Computed values

a-In–Ga–Zn–O with cation ratio In:Ga:Zn = 1:3:6, In atom (bonded to 5 O; 3.08 Å from the defect) at an O vacancy (charge +2; the missing O was bonded to 1 In and 3 Zn; nearest metals Zn at 2.2 Å, Zn at 2.2 Å, Zn at 2.3 Å, In at 2.4 Å and Zn at 3.0 Å) by HSE06 on r2SCAN geometries (remark: such values missed their lab check, which had only other elements; a learned potential made the glass; includes a lasting rearrangement of the glass) → ¹¹⁵In quadrupolar coupling constant C_Q -387 MHz
amorphous In-Ga-Zn oxide (In:Ga:Zn = 3:2:1), In atom (bonded to 5 O and 1 H; to 5 O without the defect; 1.88 Å from the defect) at an O vacancy with one H 2.3 Å away (charge -1; as H on metal; the missing O was bonded to 2 In and 2 Ga; the metals nearest to the vacant site are In at 1.8 Å, Ga at 2.2 Å, In at 2.4 Å, Ga at 2.4 Å and In at 2.8 Å) by r²SCAN (remark: such values missed their lab check, which had only other elements; a learned potential made the glass; metals trap two of the electrons, and in HSE06 such forms are almost never as stable as charge +1) → ¹¹⁵In quadrupolar coupling constant C_Q 196 MHz, quadrupole asymmetry parameter η 0.49
amorphous In-Ga-Zn oxide (In:Ga:Zn = 4:1:1), In atom (neighbours O at 2.17, 2.21, 2.24, 2.25 and 2.26 Å; H at 1.85 Å; nearest metal Ga at 3.20 Å; 1.85 Å from the defect) at an O vacancy with one H 3.7 Å away (charge -1; as H on metal; the missing O was bonded to 4 In; the metals nearest to the vacant site are Ga at 1.7 Å, In at 1.7 Å, In at 1.8 Å, In at 3.2 Å and Zn at 3.6 Å) by HSE06 on r2SCAN geometries (remark: such values missed their lab check, which had only other elements; a learned potential made the glass; it may ionize in a larger cell; metals trap two of the electrons, and in HSE06 such forms are almost never as stable as charge +1) → ¹¹⁵In quadrupolar coupling constant C_Q 176 MHz, quadrupole asymmetry parameter η 0.69
amorphous In-Zn-O with In:Zn = 2:1, In atom (bonded to 5 O; 2.95 Å from the defect) at interstitial H (charge -1; as H on metal; nearest metals In at 2.0 Å, In at 2.1 Å, In at 2.8 Å, In at 3.0 Å and Zn at 3.0 Å) by LAK on r2SCAN geometries (remark: such values missed their lab check, which had only other elements; a learned potential made the glass; usually not the lowest form at this charge; includes a lasting rearrangement of the glass) → ¹¹⁵In quadrupolar coupling constant C_Q -145 MHz
a-In–Ga–Zn–O with cation ratio In:Ga:Zn = 2:1:3, In atom (bonded to 6 O; 3.94 Å from the defect) at an O vacancy holding one H (charge -1; as H on metal; the missing O was bonded to 1 Ga and 3 Zn; nearest metals Ga at 1.8 Å, Zn at 1.9 Å, Zn at 2.5 Å, Zn at 2.9 Å and Zn at 3.3 Å) by r²SCAN (remark: such values missed their lab check, which had only other elements; a learned potential made the glass; it may ionize in a larger cell; metals trap two of the electrons, and in HSE06 such forms are almost never as stable as charge +1) → ¹¹⁵In quadrupolar coupling constant C_Q -350 MHz, quadrupole asymmetry parameter η 0.20
amorphous In-Ga-O with In:Ga = 3:1, In atom (bonded to 6 O; to 5 O without the defect; 3.79 Å from the defect) at an O vacancy holding two H (charge +2; as one H on metal and a hydroxyl; the missing O was bonded to 4 In; nearest metals In at 2.2 Å, In at 2.2 Å, In at 2.2 Å, In at 2.7 Å and In at 3.8 Å) by r²SCAN (remark: such values missed their lab check, which had only other elements; a learned potential made the glass) → ¹¹⁵In quadrupolar coupling constant C_Q -244 MHz, quadrupole asymmetry parameter η 0.75
amorphous In-Ga-O with In:Ga = 2:1, In atom (bonded to 6 O at 2.08 to 2.36 Å) (the higher in coupling of 2 such), no defects, quench #4 by r²SCAN (remark: such values missed their lab check, which had only other elements; a learned potential made the glass; the sign means little, as η is near 1) → ¹¹⁵In quadrupolar coupling constant C_Q 131 MHz, quadrupole asymmetry parameter η 0.95
amorphous In-Ga-Zn oxide (In:Ga:Zn = 5:1:6), In atom (bonded to 6 O at 2.09 to 2.26 Å), defect-free, quenched sample 7 by r²SCAN (remark: such values missed their lab check, which had only other elements; a learned potential made the glass) → ¹¹⁵In quadrupolar coupling constant C_Q 121 MHz, quadrupole asymmetry parameter η 0.43
amorphous In-Zn oxide (In:Zn = 1:2), In atom (bonded to 5 O; 3.59 Å from the defect) at an O vacancy holding two H (charge 0; as two H on metals; the missing O was bonded to 1 In and 3 Zn; nearest metals Zn at 1.9 Å, Zn at 2.0 Å, In at 2.1 Å, Zn at 2.7 Å and Zn at 2.9 Å) by HSE06 on r2SCAN geometries (remark: such values missed their lab check, which had only other elements; a learned potential made the glass) → ¹¹⁵In quadrupolar coupling constant C_Q 207 MHz
In2O3 (amorphous), In atom (with a share of the trapped electrons; neighbours O at 2.06, 2.24, 2.24 and 2.38 Å; nearest metal In at 3.19 Å; 3.72 Å from the defect) at interstitial H (charge -1; as a hydroxyl; nearest metals In at 2.6 Å, In at 2.7 Å, In at 2.7 Å, In at 2.8 Å and In at 2.9 Å) by HSE06 on r2SCAN geometries (remark: such values missed their lab check, which had only other elements; a learned potential made the glass; it may ionize in a larger cell; metals trap two of the electrons, and in HSE06 such forms are almost never as stable as charge +1; includes a lasting rearrangement of the glass) → ¹¹⁵In quadrupolar coupling constant C_Q -307 MHz, quadrupole asymmetry parameter η 0.35
amorphous In-Zn oxide (In:Zn = 5:1), In atom (bonded to 6 O; 2.53 Å from the defect) at interstitial H (charge +1; as a hydroxyl; nearest metals Zn at 2.3 Å, Zn at 2.3 Å, In at 2.5 Å, In at 2.6 Å and In at 2.7 Å) by r²SCAN (remark: such values missed their lab check, which had only other elements; a learned potential made the glass) → ¹¹⁵In quadrupolar coupling constant C_Q -275 MHz, quadrupole asymmetry parameter η 0.16
amorphous In-Ga-O with In:Ga = 1:1, In atom (bonded to 6 O; 3.00 Å from the defect) at interstitial H (charge +1; as a hydroxyl; nearest metals In at 2.6 Å, In at 2.6 Å, In at 3.0 Å, In at 3.4 Å and In at 3.4 Å) by HSE06 on r2SCAN geometries (remark: such values missed their lab check, which had only other elements; a learned potential made the glass) → ¹¹⁵In quadrupolar coupling constant C_Q 237 MHz
amorphous In-Zn-O with In:Zn = 1:1, In atom (bonded to 6 O; 2.59 Å from the defect) at an O vacancy holding two H (charge +2; as one H on metal and a hydroxyl; the missing O was bonded to 2 In and 2 Zn; nearest metals Zn at 1.9 Å, In at 2.1 Å, Zn at 2.6 Å, In at 3.0 Å and In at 3.6 Å) by r²SCAN (remark: such values missed their lab check, which had only other elements; a learned potential made the glass) → ¹¹⁵In quadrupolar coupling constant C_Q -218 MHz, quadrupole asymmetry parameter η 0.12
amorphous In-Ga-O with In:Ga = 1:5, In atom (bonded to 5 O; to 4 O without the defect; 3.83 Å from the defect) at interstitial H (charge -1; as H on metal; nearest metals Ga at 1.5 Å, In at 2.5 Å, Ga at 2.8 Å, Ga at 2.9 Å and Ga at 3.2 Å) by r²SCAN (remark: such values missed their lab check, which had only other elements; a learned potential made the glass; usually not the lowest form at this charge) → ¹¹⁵In quadrupolar coupling constant C_Q -188 MHz, quadrupole asymmetry parameter η 0.34
a-In–Ga–Zn–O with cation ratio In:Ga:Zn = 2:1:2, In atom (bonded to 5 O at 2.04 to 2.12 Å), no defects, quench #6 by r²SCAN (remark: such values missed their lab check, which had only other elements; a learned potential made the glass) → ¹¹⁵In quadrupolar coupling constant C_Q 232 MHz, quadrupole asymmetry parameter η 0.30
amorphous In-Ga-Zn oxide (In:Ga:Zn = 2:1:1), In atom (bonded to 5 O at 2.05 to 2.16 Å), defect-free, quenched sample 8 by HSE06 on r2SCAN geometries (remark: such values missed their lab check, which had only other elements; a learned potential made the glass) → ¹¹⁵In quadrupolar coupling constant C_Q 211 MHz